First-principles data

Task: estimate the DFT (r2SCAN) result for CaRa3F8 in I4/mmm.
Answer: electron mass (in the ab plane) 0.51 m_e and electron mass (along c) 0.56 m_e

Task: estimate the hybrid DFT (HSE06) result for WCaBaF7 in P2_1/c.
Answer: sizes of the largest moments within atomic spheres (W) 1.48 μB

Task: estimate the DFT (r2SCAN) result for Ga2V5Ti in P-4m2.
Answer: net magnetic moment 0.19 μB/atom

Q: What does DFT (r2SCAN) give for ZnIrMnTi in F-43m?
A: The calculated band gap is 0.00 eV.

Q: What does r2SCAN+rVV10 give for Bi4ZrScY2 in P2/m?
A: The plasma frequency is 3.38 eV, the rms Fermi velocity is 6.13 ×10⁵ m/s, the resistivity times mean free path is 27.1 ×10⁻¹⁶ Ω m², the lowest plasma frequency is 3.22 eV, the highest plasma frequency is 3.49 eV and the resistivity times mean free path along best axis is 25.5 ×10⁻¹⁶ Ω m².

Q: What does r2SCAN+rVV10 give for RbKGeSeS2 in C2/m?
A: The elastic constant (C46) is -0.9 GPa.

Task: estimate the r2SCAN shifted to the HSE06 gap result for CuBiSrS3 in Cmcm.
Answer: onset of direct absorption at 10 per μm 2.73 eV and direct absorption at 589 nm 0.00 per μm

Task: estimate the r2SCAN+U result for Mo3Sr4LiO12 in Im-3m.
Answer: mean Bader basin volume (Li) 3.0 Å³, mean Bader basin volume (Sr) 16.3 Å³, mean Bader basin volume (Mo) 8.9 Å³ and mean Bader basin volume (O) 13.2 Å³

Task: estimate the r2SCAN+rVV10 result for GeOF2 in P2_1.
Answer: elastic constant (C11) 27.2 GPa, elastic constant (C12) 3.1 GPa, elastic constant (C13) 9.1 GPa, elastic constant (C22) 53.7 GPa, elastic constant (C23) 6.2 GPa and elastic constant (C33) 41.8 GPa

Q: What does DFT (r2SCAN) give for AuRb5O2Te in P4/mmm?
A: The r2SCAN gap without the coupling is 1.41 eV.

Q: What does DFT (r2SCAN) give for Zn8Hf3Sc in P3m1?
A: The plasma frequency is 2.95 eV, the rms Fermi velocity is 2.94 ×10⁵ m/s, the resistivity times mean free path is 19.0 ×10⁻¹⁶ Ω m², the lowest plasma frequency is 2.71 eV, the highest plasma frequency is 3.06 eV and the resistivity times mean free path along best axis is 18.6 ×10⁻¹⁶ Ω m².

Task: estimate the DFT (r2SCAN) result for EuFe2P2 in I4/mmm.
Answer: states at the Fermi level per eV per atom of its element (Eu 5d) 0.065, states at the Fermi level per eV per atom of its element (Eu 4f) 0.62, states at the Fermi level per eV per atom of its element (Fe 3d) 0.22 and states at the Fermi level per eV per atom of its element (P 3p) 0.045

Q: What does DFT (r2SCAN) give for In3Ag4MgBa2 in P-4m2?
A: The resistivity times mean free path along worst axis is 21.7 ×10⁻¹⁶ Ω m².

Q: What does r2SCAN+rVV10 give for TlCs4Br5 in I4?
A: The shear modulus is 5.3 GPa, the Young's modulus is 14.2 GPa, the Poisson ratio is 0.33, the density is 4.21 g/cm³, the hydrostatic bulk modulus is 14.1 GPa and the universal anisotropy index is 7.0.

Task: estimate the DFT (r2SCAN) result for tin-119 Mössbauer spectra of SnZnIrCa in Cmc2_1.
Answer: isomer shift against CaSnO3 or SnO2 (Sn) 1.72 mm/s, quadrupole splitting (Sn) -0.82 mm/s, field gradient Vzz (Sn) 9.84 ×10²¹ V/m² and field gradient's asymmetry (Sn) 0.06

Task: estimate the DFT (r2SCAN) result for InAgY4 in P4/mmm.
Answer: elastic constant (C11) 90.5 GPa, elastic constant (C12) 30.4 GPa, elastic constant (C13) 46.5 GPa, elastic constant (C33) 66.3 GPa, elastic constant (C44) 42.2 GPa and elastic constant (C66) 30.2 GPa